| crystal | space group | observed | functional | result |
|---|---|---|---|---|
| orthorhombic ScF₃ | Pnma | density = 4 g/cm³ (ScF3(II), orthorhombic, X-ray density, metastable phase made at 100 kbar); ScF3 (Pm-3m): cohesive energy = 5.86 eV per atom (heats of formation) | r2SCAN | density 3.98 g/cm³; energy above competing phases 33 meV/atom; cohesive energy 5.89 eV/atom |
| monoclinic Ag₂Se | C2/c | Ag2Se (P212121): density = 8.187 g/cm³, cohesive energy = 2.91 eV per atom (heats of formation) | r2SCAN | density 7.97 g/cm³; energy above competing phases 25 meV/atom; cohesive energy 2.86 eV/atom; states at Fermi level 0.02 per eV per atom |
| TiPdP8 | P-31c | - | r2SCAN | largest atomic moment 0.53 μB; magnetisation 0.00 T; size of the spin polarisation at Fermi level 0.0 %; lead of parallel spins over the best other order -11.1 meV per magnetic atom |
| Cs2CuF4 | Cmce | - | r2SCAN | density 4.93 g/cm³; energy above competing phases -39 meV/atom; cohesive energy 3.80 eV/atom |
| cubic Cs₂AgTcBr₆ | Fm-3m | - | r2SCAN | volume 31.6 Å³ per atom |
| orthorhombic BaAl₂Se₄ | Cccm | - | r2SCAN | magnetic moment 0.00 μB per atom |
| trigonal LiMnVF₆ | P312 | - | PBE | formation energy -2.68 eV per atom |
| rhombohedral Lu₂YFe₃Al₃ | R-3m | - | r2SCAN | formation energy -0.31 eV per atom |